First-principles data

| compound | space group | system | method | remark | E_form [eV/atom] |
|---|---|---|---|---|---|
| ordered Hf0.5Zr0.5In3 | P4/mmm, #123 | - | PET-MAD-S 1.6 (machine-learned potential) | - | -0.26 |
| VWSSe3 | P3m1, #156 | - | DFT (LDA) | doubtful: it includes the strain energy of another functional's geometry | -0.62 |
| Pt5ScAs | P4/mmm, #123 | - | WC | doubtful: it includes the strain energy of another functional's geometry | -0.75 |
| Y2CuAgSe4 | Pm | - | optB86b-vdW | doubtful: it includes the strain energy of another functional's geometry | -1.22 |
| Sn3AgAu4Sr2 | P-4m2, #115 | - | r²SCAN+rVV10 | doubtful: it includes the strain energy of another functional's geometry | -0.57 |
| GaAl2B5N8 | P3m1 | - | HSE06+D3(BJ) | - | -0.36 |
| L10 NiFe | P4/mmm | - | MACE-MPA-0 (machine-learned potential) | not the ground state | -0.05 |
| Mn2Fe2Ge2N | C2/m | - | MS-PBEl | doubtful: it includes the strain energy of another functional's geometry | 0.03 |
| GaPdNb6 | P3, #143 | - | DFT (r2SCAN) | - | -0.23 |
| SmBaGe2 | Cmcm, #63 | - | DFT (PBEsol) | - | -0.71 |
| MoNb3C4 | I4/mmm, #139 | - | DFT (PBEsol) | - | -0.45 |
| LiMg3Ba4 | P4/mmm, #123 | - | DFT (PBEsol) | - | -0.05 |
| CuCo3W2 | R-3m, #166 | - | mBEEF | - | 0.12 |
| Ni2MoNbTi4 | P4/mmm, #123 | - | OFR2 | - | -0.21 |
| Au4SrSb4 | I4/m, #87 | - | optB88-vdW | doubtful: it includes the strain energy of another functional's geometry | -0.19 |
| NiGeS2 | P4/nmm, #129 | - | r²SCAN+rVV10 | - | -0.15 |
| Zr3MgAs | Pm-3m, #221 | - | hybrid DFT (HSE06) | - | -0.16 |
| PtCaSe3 | P6_3/mmc, #194 | - | vdW-DF-C09 | doubtful: it includes the strain energy of another functional's geometry | -0.69 |
| GaCuBeSe3 | Cc, #9 | - | DFT (r2SCAN) | - | -0.67 |
| NbZr4C3N2 | R-3m, #166 | - | DFT (r2SCAN) | - | -1.42 |
| ordered Sc0.4In0.4Al0.2N | R3m, #160 | R3m chemical order, 12% hetero-pairs | DFT (r2SCAN) | - | -1.07 |
| AlRhTa4 | I422, #97 | - | MACE-MPA-0 (machine-learned potential) | - | -0.23 |
| CuSr2O2ClBr | I4mm, #107 | - | GAM | - | -1.78 |
| Bi2CN2O2 | P-3m1, #164 | - | DFT (PBEsol) | - | -0.55 |
| TiCaSeO6 | P312, #149 | - | DFT (PBEsol) | - | -2.15 |
| ordered Ge0.25Si0.75 | P-4m2, #115 | - | DFT (PBEsol) | - | 0.01 |
| Ni5Pt3Ge3Si5 | Cm, #8 | - | mBEEF | doubtful: it includes the strain energy of another functional's geometry | -0.51 |
| ordered HfSn0.5Ge0.5O4 | Pmmn, #59 | - | DFT (r2SCAN) | - | -2.82 |
| Nb7Ru | I4/mmm | - | DFT (PBEsol) | - | -0.13 |
| ordered TlCuS0.5Te0.5 | Amm2, #38 | - | DFT (LDA) | - | -0.11 |
| Pb2SrTe3 | Immm, #71 | - | RPA@r²SCAN | doubtful: it includes the strain energy of another functional's geometry | -0.95 |
| Ti2Mo2AgCu3 | P4mm | - | DFT (r2SCAN) | - | 0.15 |